Compound, Functional, Remark, Result, experiment
Fm-3m KH(110) on I4/m CsAgO(110), r2SCAN+rVV10 with HSE06 band edges, -, VBM of KH relative to CsAgO -0.233 eV; CBM of KH relative to CsAgO 1.54 eV, -
"LiCl(100) on an AlP(110) substrate, fit 2", r2SCAN+rVV10 with HSE06 band edges, -, VBM of LiCl relative to AlP -2.80 eV; CBM of LiCl relative to AlP 2.83 eV, -
"CaF2(111) on a SiS2(100) substrate, fit 4", r2SCAN+rVV10 with HSE06 band edges, -, VBM of CaF2 relative to SiS2 -3.13 eV; CBM of CaF2 relative to SiS2 2.48 eV, -
"Fm-3m CaF2(111) on Fd-3m Si(111), fit 3", r2SCAN+rVV10 with HSE06 band edges, -, VBM of CaF2 relative to Si -5.86 eV; CBM of CaF2 relative to Si 2.52 eV, "the interface of CaF2 with Si: conduction band offset 2.8 eV (in size, (111) face, average value, photoemission)"
"Fm-3m NaCl(100) on Amm2 BaTiO3(010), fit 2", r2SCAN+rVV10 with HSE06 band edges, -, VBM of NaCl relative to BaTiO3 -0.610 eV; CBM of NaCl relative to BaTiO3 2.56 eV, -
KF(100) on a Ge(100) substrate, r2SCAN+rVV10 with HSE06 band edges, -, VBM of KF relative to Ge -5.27 eV; CBM of KF relative to Ge 2.46 eV, -
BeSe(110) on a LuNiSb(110) substrate, r2SCAN+rVV10 with HSE06 band edges, -, VBM of BeSe relative to LuNiSb -1.66 eV; CBM of BeSe relative to LuNiSb 1.33 eV, -
CsCl(110) on a NiPS3(001) substrate, r2SCAN+rVV10 with HSE06 band edges, -, VBM of CsCl relative to NiPS3 0.0898 eV; CBM of CsCl relative to NiPS3 3.68 eV, -
Fm-3m KCl(100) on P-62m CaAgAs(10-10), r2SCAN+rVV10 with HSE06 band edges, -, VBM of KCl relative to CaAgAs -5.45 eV, -
InGaSb2(100) [zincblende (110)] on a NbRuSb(110) substrate, r2SCAN+rVV10 with HSE06 band edges, -, VBM of InGaSb2 relative to NbRuSb 0.0604 eV; CBM of InGaSb2 relative to NbRuSb -0.820 eV, -
MgAl2O4(100) on a BaSnO3(100) substrate, r2SCAN+rVV10 with HSE06 band edges, -, VBM of MgAl2O4 relative to BaSnO3 0.127 eV; CBM of MgAl2O4 relative to BaSnO3 4.81 eV, -
LiCl(100) on a SrSnO3(010) substrate, r2SCAN+rVV10 with HSE06 band edges, -, VBM of LiCl relative to SrSnO3 -0.420 eV; CBM of LiCl relative to SrSnO3 3.90 eV, -
Xe(110) on a TbNiSb(110) substrate, r2SCAN+rVV10 with HSE06 band edges, 4f levels left out, VBM of Xe relative to TbNiSb -5.06 eV; CBM of Xe relative to TbNiSb 1.46 eV, -
TiO2(112) [I4_1/amd] on a Gd3NbO7(010) substrate, r2SCAN+rVV10 with HSE06 band edges, 4f levels left out, VBM of TiO2 relative to Gd3NbO7 -1.31 eV; CBM of TiO2 relative to Gd3NbO7 -1.97 eV, -
P4/ncc Sr3SiO5(101) on R-3m Cs2O(0001), r2SCAN+rVV10 with HSE06 band edges, -, VBM of Sr3SiO5 relative to Cs2O -0.725 eV; CBM of Sr3SiO5 relative to Cs2O 2.62 eV, -
"Fm-3m KBr(110) on I-42d CuGaS2(101), fit 2", r2SCAN+rVV10 with HSE06 band edges, -, VBM of KBr relative to CuGaS2 -2.23 eV; CBM of KBr relative to CuGaS2 1.10 eV, -
rhombohedral Al2O3(0001) on an Y2SiO5(11-1) substrate, r2SCAN+rVV10 with HSE06 band edges, -, VBM of Al2O3 relative to Y2SiO5 -0.0803 eV; CBM of Al2O3 relative to Y2SiO5 1.56 eV, -
CaF2(111) on a LaVO4(010) substrate, r2SCAN+rVV10 with HSE06 band edges, -, VBM of CaF2 relative to LaVO4 -1.56 eV; CBM of CaF2 relative to LaVO4 2.81 eV, -
"Ge(111) on a cubic BN(110) substrate, fit 2", r2SCAN+rVV10 with HSE06 band edges, -, VBM of Ge relative to BN 2.85 eV; CBM of Ge relative to BN -2.27 eV, -
NaF(100) on a ZnIn2Te4(100) substrate, r2SCAN+rVV10 with HSE06 band edges, -, VBM of NaF relative to ZnIn2Te4 -2.86 eV; CBM of NaF relative to ZnIn2Te4 4.53 eV, -
"P63mc GaN(10-10) on P63mc BeO(10-10), fit 3", r2SCAN+rVV10 with HSE06 band edges, -, VBM of GaN relative to BeO 2.31 eV; CBM of GaN relative to BeO -4.09 eV, -
TeO3(0001) on a rhombohedral Ga2O3(0001) substrate, r2SCAN+rVV10 with HSE06 band edges, -, VBM of TeO3 relative to Ga2O3 -0.570 eV; CBM of TeO3 relative to Ga2O3 -2.06 eV, -
Pb2O3(10-2) on a trigonal SiO2(10-10) substrate, r2SCAN+rVV10 with HSE06 band edges, -, VBM of Pb2O3 relative to SiO2 1.41 eV; CBM of Pb2O3 relative to SiO2 -4.47 eV, -
cubic ZnS(111)A on a GaSe(0001) [P6_3/mmc] substrate, r2SCAN+rVV10 with HSE06 band edges, -, VBM of ZnS relative to GaSe 0.110 eV; CBM of ZnS relative to GaSe 1.72 eV, -